## CaNiIn2 (No. 63)
r²SCAN results
average volume per atom: 21.3 Å^3/atom

## BaAu2SnSb (I-4m2)
r²SCAN results
average volume per atom: 26.9 Å^3/atom

## BTeS (No. 2)
r²SCAN+D3(BJ) results
average volume per atom: 26.0 Å^3/atom

## Sr2SI2 (No. 12)
HSE06+D3 results
average volume per atom: 37.7 Å^3/atom

## Sr2RhGa (No. 160)
r²SCAN results
average volume per atom: 33.0 Å^3/atom

## PtCo2Cu2Al5 (No. 12)
PBEsol results
average volume per atom: 13.4 Å^3/atom

## AgCo4MnSe8 (F-43m)
r²SCAN results
average volume per atom: 18.9 Å^3/atom

## VPd6Au2 (No. 12)
PBEsol results
average volume per atom: 14.8 Å^3/atom

## ordered Ta0.5Nb0.5V5 (No. 12)
HSE06 results
average volume per atom: 14.0 Å^3/atom

## Hf2Cu2GeSiBiSb (I212121)
PET-OMat-S (machine-learned potential) results
average volume per atom: 19.0 Å^3/atom

## In3Al2P3Sb2 (No. 8)
PET-OMat-S (machine-learned potential) results
average volume per atom: 27.8 Å^3/atom

## Sr2MgBi2 (No. 36)
r²SCAN results
average volume per atom: 35.9 Å^3/atom

## V6RhNi (No. 200)
PBEsol results
average volume per atom: 12.7 Å^3/atom

## TiRh4ZnInGa (No. 119)
PBEsol results
average volume per atom: 14.2 Å^3/atom

## Ti4Ru5Ge (P4/mmm)
MACE-MPA-0 (machine-learned potential) results
average volume per atom: 14.4 Å^3/atom

## Ti2Pt (No. 139)
r²SCAN+SOC results
average volume per atom: 15.8 Å^3/atom